First-principles data

formula, space group, system, functional, remark, ¹⁷⁷Hf principal hyperfine coupling constant (smallest in magnitude) [MHz], ¹⁷⁷Hf principal hyperfine coupling constant (middle by magnitude) [MHz], largest-magnitude principal value of the ¹⁷⁷Hf hyperfine tensor [MHz]
monoclinic HfO2, P21/c, "vacancy of Hf, charge +1, spin 1/2, about C1 symmetry, nucleus: Hf with 7 O at 2.03 to 2.19 Å, 2.18 Å from the atom with the most spin", HSE06, "a lower, rearranged state exists; the state is in doubt; the isotropic part lacks core polarization", -21.3, -22.5, -24.0